{"formula": "orthorhombic Ba2ScNbO6", "sg": "Pmm2, #25", "xc": "DFT (r2SCAN)", "electron band mass [m₀]": 0.98}
{"formula": "Sc5Al2N7", "sg": "R-3m", "xc": "WC", "remark": "doubtful: the gap is so narrow that the bands may be inverted", "electron band mass [m₀]": 0.28}
{"formula": "tetragonal Bi2ScAlO6", "sg": "P4/mmm, #123", "case": "P = 16 GPa", "xc": "DFT (r2SCAN)", "electron band mass [m₀]": 0.19}
{"formula": "cubic Cs2LiBiBr6", "sg": "Fm-3m, #225", "xc": "DFT (PBE)", "electron band mass [m₀]": 0.50}
{"formula": "orthorhombic Y4InN5", "sg": "Immm, #71", "xc": "DFT (PBEsol)", "electron band mass [m₀]": 0.26}
{"formula": "Janus SnSSe", "case": "biaxially strained by +1.5% in the (0001) plane, cell otherwise fixed", "xc": "DFT-LDA", "electron band mass [m₀]": 0.30}
{"formula": "monoclinic Y2In3AlN6", "sg": "Cm, #8", "case": "using the Y2Sc3AlN6 cell parameters", "xc": "AM05", "electron band mass [m₀]": 0.12}
{"formula": "tetragonal Sr2TiSnO6", "sg": "I4/m, #87", "case": "+3% uniaxial strain parallel to [001]", "xc": "DFT (PBE)", "electron band mass [m₀]": 0.55}
{"formula": "monoclinic Li5SbO5", "sg": "C2/m, #12", "case": "-1.5% uniaxial strain parallel to [001]", "xc": "GLLB-SC", "electron band mass [m₀]": 0.63}
{"formula": "rhombohedral Sn2BiTaO6", "sg": "R-3, #148", "case": "using the Pb2BiTaO6 cell parameters", "xc": "DFT-LDA", "remark": "doubtful", "electron band mass [m₀]": 1.00}
{"formula": "trigonal PbCdS2", "sg": "P3m1, #156", "case": "P = 1.5 GPa", "xc": "WC", "electron band mass [m₀]": 0.39}
{"formula": "hexagonal Al5C3N", "sg": "P63/mmc, #194", "case": "-2% uniaxial strain parallel to [0001]", "xc": "MS2", "electron band mass [m₀]": 0.34}
{"formula": "trigonal Al3P2As", "sg": "P3m1, #156", "xc": "PBEsol+D3(BJ)", "electron band mass [m₀]": 0.31}
{"formula": "orthorhombic PbZrO3", "sg": "Amm2, #38", "case": "under biaxial strain of +1.6% in the (010) plane", "xc": "DFT (r2SCAN)", "electron band mass [m₀]": 0.37}
{"formula": "KLuF4", "sg": "R-3m", "xc": "DFT (PBE)", "electron band mass [m₀]": 0.54}
{"formula": "hexagonal AlB5N6", "sg": "P-62m, #189", "case": "uniaxial ε_[1-100] = -4.5%, ε_⊥ = 0", "xc": "GFN1-xTB (tight binding)", "remark": "doubtful", "electron band mass [m₀]": 1.16}
{"formula": "ZnCdSeTe", "sg": "Pmm2", "case": "+2% uniaxial strain along [010]", "xc": "DFT (PBEsol)", "electron band mass [m₀]": 0.06}
{"formula": "In6P5As", "sg": "C222", "xc": "r2SCAN+D3(BJ)", "electron band mass [m₀]": 0.06}
{"formula": "orthorhombic GaAlPSb", "sg": "Pmm2, #25", "xc": "WC", "remark": "doubtful: the gap is so narrow that the bands may be inverted", "electron band mass [m₀]": 0.15}
{"formula": "monoclinic ordered Mg0.4Zn0.6O", "sg": "Cm, #8", "case": "+0.5% uniaxial strain parallel to [100]", "xc": "DFT-LDA", "electron band mass [m₀]": 0.25}
{"formula": "Mg2Br3F", "case": "two-dimensional crystal", "xc": "DFT (PBEsol)", "electron band mass [m₀]": 0.52}
{"formula": "Na6BiSbO8", "sg": "P2", "case": "-3% biaxial strain in the (100) plane", "xc": "DFT (PBEsol)", "electron band mass [m₀]": 0.43}
{"formula": "trigonal Al3SbAs2", "sg": "P3m1, #156", "xc": "GLLB-SC", "electron band mass [m₀]": 0.13}
{"formula": "tetragonal Sr2InTaO6", "sg": "I4/m, #87", "xc": "DFT (PBEsol)", "electron band mass [m₀]": 0.58}